{"formula": "cubic Lu2 Ni1 S4", "sg": "Fd-3m, No. 227", "xc": "PBEsol", "remark": "not the ground state", "enthalpy of formation [eV atom⁻¹]": -1.40}
{"formula": "Y4PdCu2Zn", "sg": "R-3m", "xc": "MACE-MPA-0 (machine-learned potential)", "enthalpy of formation [eV atom⁻¹]": -0.44}
{"formula": "KTlCdSiS4", "sg": "I222", "xc": "r²SCAN", "enthalpy of formation [eV atom⁻¹]": -0.93}
{"formula": "tetragonal Br1 O4 Sc3", "sg": "P4/mmm, No. 123", "xc": "MACE-MPA-0 (machine-learned potential)", "enthalpy of formation [eV atom⁻¹]": -3.23}
{"formula": "monoclinic Ba2BiTaO6", "xc": "AM05", "energy relative to the Pmm2 phase [meV per atom]": -115.3}
{"formula": "orthorhombic Ca3 P1 Sb1", "sg": "Pmmn, No. 59", "xc": "TASK", "electron effective mass m* [m₀]": 0.48}
{"formula": "trigonal S7 Te1 W3 Zr1", "sg": "P3m1, No. 156", "case": "-0.8% (0001) biaxial strain", "xc": "r2SCAN+D3(BJ)", "DOS near EF (about ±0.4 eV) [states/eV per atom]": 0.148, "energy relative to the unstrained structure [meV per atom]": 2.146, "avg. in-plane stress (+ = tension) [GPa]": -2.113}
{"formula": "tetragonal Ba2 Cu1 O6 W1", "sg": "I4/mmm, No. 139", "case": "-1% (001) biaxial strain", "xc": "r²SCAN", "highest spin magnetic moment among all atomic sites [μ_B]": 0.689, "energy relative to the unstrained structure [meV per atom]": 2.468, "avg. in-plane stress (+ = tension) [GPa]": -2.845}
{"formula": "URhIn", "sg": "P-62m", "case": "+1.5% biaxial strain in the (0001) plane", "xc": "PBEsol+SOC", "theoretical band-gap energy [eV]": 0.00}
{"formula": "rhombohedral Mg4 O7 Zn3", "sg": "R-3m, No. 166", "xc": "rigid-ion Morse (force field)", "Hill shear modulus [GPa]": 105.8, "Hill-averaged Young's modulus [GPa]": 264.7, "c11 [GPa]": 321.6, "c12 [GPa]": 108.1, "c13 [GPa]": 102.1, "c33 [GPa]": 327.8}
{"formula": "monoclinic AgH4C2N3Se2", "sg": "P21/c, No. 14", "xc": "SevenNet-0+D3(BJ) (machine-learned potential)", "bulk modulus K [GPa]": 18}
{"formula": "cubic Ge1 Ir1 Mn1 Zr1", "sg": "F-43m, No. 216", "xc": "LDA", "ν (Hill average)": 0.348, "aggregate compressional wave velocity VP [km/s]": 5.288, "shear sound speed (polycrystalline) [km/s]": 2.553, "Debye characteristic temperature from elastic data [K]": 352.4}
{"formula": "PdCu4Sn", "sg": "F-43m", "xc": "LDA", "DOS near EF (about ±0.2 eV) [states/eV per atom]": 0.467}
{"formula": "rhombohedral Cd2 Se1 Sn2 Te3", "sg": "R-3m, No. 166", "xc": "PET-OMAD-S (machine-learned potential)", "c44 [GPa]": 27.06, "ν (Hill average)": 0.333, "aggregate compressional wave velocity VP [km/s]": 3.302, "shear sound speed (polycrystalline) [km/s]": 1.653, "Debye characteristic temperature from elastic data [K]": 182.7}
{"formula": "tetragonal Ge1 S2", "sg": "I-42d, No. 122", "xc": "PBEsol+D3(BJ)", "remark": "doubtful: it relaxed to a cell whose proportions differ from the given one's by over 8%", "theoretical band-gap energy [eV]": 1.98, "lab value": "Ge1 S2 (phase not stated): band gap 3.4 eV"}
{"formula": "rhombohedral Ge2 Mg1", "sg": "R-3m, No. 166", "xc": "PBEsol", "enthalpy of formation [eV atom⁻¹]": -0.07}
{"formula": "tetragonal Ag1 As1 Ba1 O4", "sg": "P-42c, No. 112", "xc": "r²SCAN", "onset of the high-absorption region (α ≥ 10/μm) [eV]": 4.864, "R at 589 nm [%]": 7.738, "589 nm refractive index": 1.771, "imaginary refractive index (589 nm)": 0.000, "193 nm refractive index": 1.997, "imaginary refractive index (193 nm)": 0.494}
{"formula": "trigonal Al3 Ga5 Se7 Te1", "sg": "P3m1, No. 156", "case": "3 GPa", "xc": "HSE06+D3", "volume per atom [A^3/atom]": 23.5}
{"formula": "wolframite-type MgWO4", "case": "uniaxially strained by -0.5% along [010]", "xc": "TM", "energy relative to the unstrained structure [meV per atom]": 0.182, "uniaxial normal stress (compression negative) [GPa]": -0.858}
{"formula": "SnSe", "sg": "Pm-3m", "xc": "r²SCAN", "theoretical density [g/cm3]": 6.654, "average nearest-neighbor distance [Å]": 3.176, "a [Å]": 3.668, "average Se-site bond length (8 nearest neighbors) [Å]": 3.176, "lab value": "SnSe (orthorhombic distorted rock salt, Pnma): density 6.18 g/cm³ (300 K)"}
{"formula": "trigonal Ni2 Ru5 Sn4", "sg": "P3m1, No. 156", "xc": "PET-OMat-S (machine-learned potential)", "remark": "without LO-TO splitting", "maximum zone-center phonon frequency (no LO-TO splitting) [cm⁻¹]": 238}
{"formula": "Y3SiN", "sg": "Pm-3m", "case": "on the lattice of Y3GeN", "xc": "PBEsol", "DOS near EF (about ±0.2 eV) [states/eV per atom]": 0.551}
{"formula": "monoclinic InNbO4", "xc": "PBEsol", "mh* (harmonic average over directions) [m₀]": 1.943, "median of the optical transition energies [eV]": 6.572}
{"formula": "monoclinic B2 Ge2 H12 N2", "sg": "P21/c, No. 14", "case": "2 GPa", "xc": "MS-PBEl", "electron effective mass m* [m₀]": 0.61}